Computed values

InCoTeO₆ (space group P312), hole carriers | HSE06 with spin–orbit coupling | thermoelectric power at 900 K and a carrier density of 1e+18 cm⁻³ 860 uV/K | thermoelectric power at 900 K and a carrier density of 1e+19 cm⁻³ 662 uV/K | thermoelectric power at 900 K and a carrier density of 1e+20 cm⁻³ 463 uV/K | thermoelectric power at 900 K and a carrier density of 1e+21 cm⁻³ 266 uV/K
cubic perovskite ZnAgF₃, hole carriers | HSE06 with spin–orbit coupling | thermoelectric power at 900 K and a carrier density of 1e+18 cm⁻³ 955 uV/K | thermoelectric power at 900 K and a carrier density of 1e+19 cm⁻³ 757 uV/K | thermoelectric power at 900 K and a carrier density of 1e+20 cm⁻³ 558 uV/K | thermoelectric power at 900 K and a carrier density of 1e+21 cm⁻³ 361 uV/K
SrCaSn2O6 (space group Pmn21), holes | HSE06 with spin–orbit coupling | thermoelectric power at 900 K and a carrier density of 1e+18 cm⁻³ 838 uV/K | thermoelectric power at 900 K and a carrier density of 1e+19 cm⁻³ 639 uV/K | thermoelectric power at 900 K and a carrier density of 1e+20 cm⁻³ 441 uV/K | thermoelectric power at 900 K and a carrier density of 1e+21 cm⁻³ 246 uV/K
lanthanum yttrium nitride (La₄YN₅) (space group I4), hole carriers | HSE06 with spin–orbit coupling | thermoelectric power at 900 K and a carrier density of 1e+18 cm⁻³ 514 uV/K | thermoelectric power at 900 K and a carrier density of 1e+19 cm⁻³ 534 uV/K | thermoelectric power at 900 K and a carrier density of 1e+20 cm⁻³ 342 uV/K | thermoelectric power at 900 K and a carrier density of 1e+21 cm⁻³ 166 uV/K
bismuth indium telluride (Bi₃InTe₆) (space group R3m), conduction electrons | r²SCAN with spin–orbit coupling (remark: The undoped crystal's own electrons and holes change the coefficient by 10 μV/K or more up to 10¹⁹ per cm³ at 300 K, up to 10¹⁹ at 600 K and up to 10²⁰ at 900 K, and the second set's often at heavier doping and lower temperature too. Those values hang on the gap, and on giving electrons and holes the same relaxation time. r2SCAN usually makes a gap too narrow. HSE06 gives these bands a gap of 0.03 eV) | thermoelectric power at 900 K and a carrier density of 1e+18 cm⁻³ -78 uV/K | thermoelectric power at 900 K and a carrier density of 1e+21 cm⁻³ -77 uV/K
HgTlAsS₃ (space group Cmce), conduction electrons | r²SCAN with spin–orbit coupling | thermoelectric power at 900 K and a carrier density of 1e+21 cm⁻³ -108 uV/K
vanadium iron aluminum silicide (VFe₄AlSi₂) (space group R3̄m), conduction electrons | HSE06 with spin–orbit coupling | thermoelectric power at 900 K and a carrier density of 1e+18 cm⁻³ -745 uV/K | thermoelectric power at 900 K and a carrier density of 1e+19 cm⁻³ -696 uV/K | thermoelectric power at 900 K and a carrier density of 1e+20 cm⁻³ -499 uV/K | thermoelectric power at 900 K and a carrier density of 1e+21 cm⁻³ -305 uV/K
SnGeTe₂ (space group Pnma), conduction electrons | HSE06 with spin–orbit coupling | thermoelectric power at 900 K and a carrier density of 1e+18 cm⁻³ -160 uV/K | thermoelectric power at 900 K and a carrier density of 1e+19 cm⁻³ -293 uV/K | thermoelectric power at 900 K and a carrier density of 1e+20 cm⁻³ -222 uV/K | thermoelectric power at 900 K and a carrier density of 1e+21 cm⁻³ -96 uV/K
BiSbTe₃ (space group P2/m), conduction electrons | HSE06 with spin–orbit coupling | thermoelectric power at 900 K and a carrier density of 1e+18 cm⁻³ 24 uV/K | thermoelectric power at 900 K and a carrier density of 1e+19 cm⁻³ -5 uV/K
magnesium zinc sulfide (MgZn₄S₅) (space group P3m1), hole carriers | HSE06 with spin–orbit coupling | thermoelectric power at 900 K and a carrier density of 1e+18 cm⁻³ 698 uV/K | thermoelectric power at 900 K and a carrier density of 1e+19 cm⁻³ 501 uV/K | thermoelectric power at 900 K and a carrier density of 1e+20 cm⁻³ 308 uV/K | thermoelectric power at 900 K and a carrier density of 1e+21 cm⁻³ 143 uV/K
Cu2TiS3 (space group C2/m), electrons | r²SCAN with spin–orbit coupling (remark: The undoped crystal's own electrons and holes change the coefficient by 10 μV/K or more up to 10¹⁹ per cm³ at 600 K and up to 10²⁰ at 900 K, and the second set's often at heavier doping and lower temperature too. Those values, of which some even have their sign reversed, hang on the gap, and on giving electrons and holes the same relaxation time. r2SCAN usually makes a gap too narrow) | thermoelectric power at 900 K and a carrier density of 1e+18 cm⁻³ 16 uV/K | thermoelectric power at 900 K and a carrier density of 1e+19 cm⁻³ -21 uV/K
CdO (space group R3m), holes | HSE06 with spin–orbit coupling | thermoelectric power at 900 K and a carrier density of 1e+18 cm⁻³ 663 uV/K | thermoelectric power at 900 K and a carrier density of 1e+19 cm⁻³ 588 uV/K | thermoelectric power at 900 K and a carrier density of 1e+20 cm⁻³ 393 uV/K | thermoelectric power at 900 K and a carrier density of 1e+21 cm⁻³ 206 uV/K